GeSe2 (P42/nmc) by r²SCAN => optical absorption threshold at 10 per micron 2.792 eV, reflectance (589 nm) 25.11 %, 589 nm refractive index 2.991, k (589 nm) 0.217, 193 nm refractive index 1.876, k (193 nm) 1.757; vs experiment: GeSe2 (phase not stated): refractive index 3.32 (at 589 nm, greatest principal value)
ordered Sn0.5Ge0.5Se2 (P2221), 4/4 superlattice by r²SCAN => optical absorption threshold at 10 per micron 2.316 eV, reflectance (589 nm) 29.10 %, 589 nm refractive index 3.341, k (589 nm) 0.059, 193 nm refractive index 1.905, k (193 nm) 1.800
ordered AlSb0.5As0.5 (Cmmm), 3/3 superlattice by r²SCAN+D4 => optical absorption threshold at 10 per micron 2.706 eV, reflectance (589 nm) 31.62 %, 589 nm refractive index 3.568, k (589 nm) 0.077, 193 nm refractive index 1.005, k (193 nm) 2.505
AlGaSSe2 (Pmm2), 2 + 2 superlattice by GGA-PBEsol => optical absorption threshold at 10 per micron 3.303 eV, reflectance (589 nm) 21.13 %, 589 nm refractive index 2.701, k (589 nm) 0.000, 193 nm refractive index 1.893, k (193 nm) 2.260
ordered Mg0.75Zn0.25Se (P-43m) by HSE06 => optical absorption threshold at 10 per micron 4.287 eV, reflectance (589 nm) 14.49 %, 589 nm refractive index 2.229, k (589 nm) 0.000, 193 nm refractive index 2.817, k (193 nm) 1.601
Ag2SiSSe2 (Cmc21) by GGA-PBEsol => optical absorption threshold at 10 per micron 1.873 eV, reflectance (589 nm) 31.76 %, 589 nm refractive index 3.443, k (589 nm) 0.665, 193 nm refractive index 2.042, k (193 nm) 1.625
LiBS2 (I-42d) by MS-PBEl => optical absorption threshold at 10 per micron 5.008 eV, reflectance (589 nm) 16.82 %, 589 nm refractive index 2.390, k (589 nm) 0.000, 193 nm refractive index 3.196, k (193 nm) 1.569
Zn2Cd2SeTe3 (R3m), 2/2 superlattice by HSE06 => optical absorption threshold at 10 per micron 2.960 eV, reflectance (589 nm) 25.44 %, 589 nm refractive index 3.020, k (589 nm) 0.204, 193 nm refractive index 1.757, k (193 nm) 2.241
cubic perovskite SrSiO3 by HSE06 => optical absorption threshold at 10 per micron 8.342 eV, reflectance (589 nm) 9.202 %, 589 nm refractive index 1.871, k (589 nm) 0.000, 193 nm refractive index 2.068, k (193 nm) 0.088; vs experiment: SrSiO3 (monoclinic): refractive index 1.599 (at 589 nm, smaller of two listed indices)
CaBiSbO4 (Cm), 1/1 superlattice by HSE06 => optical absorption threshold at 10 per micron 4.143 eV, reflectance (589 nm) 15.64 %, 589 nm refractive index 2.308, k (589 nm) 0.000, 193 nm refractive index 2.495, k (193 nm) 1.218
PbSeS (P21212), 2/2 superlattice by GW (G0W0 from HSE06) => optical absorption threshold at 10 per micron 1.590 eV, reflectance (589 nm) 29.36 %, 589 nm refractive index 3.104, k (589 nm) 0.856, 193 nm refractive index 1.637, k (193 nm) 1.942
CsCN (R3m) by GGA-PBEsol => optical absorption threshold at 10 per micron 5.599 eV, reflectance (589 nm) 7.388 %, 589 nm refractive index 1.746, k (589 nm) 0.000, 193 nm refractive index 2.240, k (193 nm) 0.317
ordered Sc0.5In0.5N (P-421m), 2/2 superlattice by HSE06 => optical absorption threshold at 10 per micron 3.845 eV, reflectance (589 nm) 16.34 %, 589 nm refractive index 2.357, k (589 nm) 0.000, 193 nm refractive index 2.650, k (193 nm) 1.450
InGaPSb (P2221) by r²SCAN => optical absorption threshold at 10 per micron 1.582 eV, reflectance (589 nm) 34.36 %, 589 nm refractive index 3.671, k (589 nm) 0.744, 193 nm refractive index 1.112, k (193 nm) 2.426
Mg4ZnHgAs4 (P3m1), 1/1 superlattice by r²SCAN => optical absorption threshold at 10 per micron 1.732 eV, reflectance (589 nm) 41.56 %, 589 nm refractive index 4.291, k (589 nm) 1.173, 193 nm refractive index 1.131, k (193 nm) 2.549
BiSbNb2O8 (Cm), 2/2 superlattice by GGA-PBEsol => optical absorption threshold at 10 per micron 3.159 eV, reflectance (589 nm) 23.65 %, 589 nm refractive index 2.893, k (589 nm) 0.003, 193 nm refractive index 1.706, k (193 nm) 1.804
KNaTe (P4/nmm) by sX-LDA => optical absorption threshold at 10 per micron 3.375 eV, reflectance (589 nm) 16.31 %, 589 nm refractive index 2.355, k (589 nm) 0.002, 193 nm refractive index 1.192, k (193 nm) 1.613
SbNbO4 (Cmc21) by M06 => optical absorption threshold at 10 per micron 4.704 eV, reflectance (589 nm) 14.54 %, 589 nm refractive index 2.232, k (589 nm) 0.000, 193 nm refractive index 2.864, k (193 nm) 1.502; vs experiment: SbNbO4 (stibiocolumbite, Pna21): refractive index 2.4588 (single crystal, at 589 nm, greatest principal value)
Be4CoAl (F-43m) by GGA-PBEsol => optical absorption threshold at 10 per micron 0.910 eV, reflectance (589 nm) 48.88 %, 589 nm refractive index 4.203, k (589 nm) 2.411, 193 nm refractive index 1.819, k (193 nm) 2.528
AgAuO2 (P2/m), 1 + 1 superlattice by TASK => optical absorption threshold at 10 per micron 0.749 eV, reflectance (589 nm) 35.80 %, 589 nm refractive index 3.074, k (589 nm) 1.599, 193 nm refractive index 1.817, k (193 nm) 1.252
AlGaS2Te (Pmm2), 2/2 superlattice by r²SCAN => optical absorption threshold at 10 per micron 3.044 eV, reflectance (589 nm) 20.63 %, 589 nm refractive index 2.664, k (589 nm) 0.000, 193 nm refractive index 2.229, k (193 nm) 2.003
B2AsP (P-4m2), 1/1 superlattice by GGA-PBEsol => optical absorption threshold at 10 per micron 3.411 eV, reflectance (589 nm) 29.68 %, 589 nm refractive index 3.393, k (589 nm) 0.029, 193 nm refractive index 2.383, k (193 nm) 3.649
K6OSeS (P-3m1), 2/2 superlattice by HSE06 => optical absorption threshold at 10 per micron 3.964 eV, reflectance (589 nm) 9.490 %, 589 nm refractive index 1.890, k (589 nm) 0.000, 193 nm refractive index 2.371, k (193 nm) 1.278
GeSeS (P-4m2), 2 + 2 superlattice by HSE06+D3(BJ) => optical absorption threshold at 10 per micron 3.656 eV, reflectance (589 nm) 19.90 %, 589 nm refractive index 2.607, k (589 nm) 0.095, 193 nm refractive index 2.471, k (193 nm) 2.091
Sc2AlGaN4 (Pm), 3 + 3 superlattice by r²SCANh => optical absorption threshold at 10 per micron 4.786 eV, reflectance (589 nm) 17.95 %, 589 nm refractive index 2.470, k (589 nm) 0.000, 193 nm refractive index 3.173, k (193 nm) 1.815
NaLiSc2S4 (P3m1), 3/3 superlattice by mBJ => optical absorption threshold at 10 per micron 3.182 eV, reflectance (589 nm) 19.41 %, 589 nm refractive index 2.575, k (589 nm) 0.000, 193 nm refractive index 1.365, k (193 nm) 1.648
LiIn2AsS2 (I-4m2) by GGA-PBEsol => optical absorption threshold at 10 per micron 2.067 eV, reflectance (589 nm) 28.45 %, 589 nm refractive index 3.198, k (589 nm) 0.503, 193 nm refractive index 1.609, k (193 nm) 2.119
Cs2LaScCd2S6 (C2/m), 1/1 superlattice by HSE12s => optical absorption threshold at 10 per micron 3.987 eV, reflectance (589 nm) 14.65 %, 589 nm refractive index 2.240, k (589 nm) 0.000, 193 nm refractive index 2.102, k (193 nm) 1.280
Mg3ZnSe2S2 (Pm), 2/2 superlattice by vdW-DF2 => optical absorption threshold at 10 per micron 3.201 eV, reflectance (589 nm) 19.72 %, 589 nm refractive index 2.596, k (589 nm) 0.054, 193 nm refractive index 2.010, k (193 nm) 1.461
RbO (Cmce) by mBEEF => optical absorption threshold at 10 per micron 3.502 eV, reflectance (589 nm) 6.242 %, 589 nm refractive index 1.666, k (589 nm) 0.000, 193 nm refractive index 1.806, k (193 nm) 0.261
MnPtS4 (C2/m) by r²SCAN+rVV10 => optical absorption threshold at 10 per micron 1.126 eV, reflectance (589 nm) 40.88 %, 589 nm refractive index 3.634, k (589 nm) 1.764, 193 nm refractive index 1.592, k (193 nm) 1.089
CaBi2O4 (C2/m) by HSE06 => optical absorption threshold at 10 per micron 4.258 eV, reflectance (589 nm) 15.78 %, 589 nm refractive index 2.318, k (589 nm) 0.000, 193 nm refractive index 2.376, k (193 nm) 1.366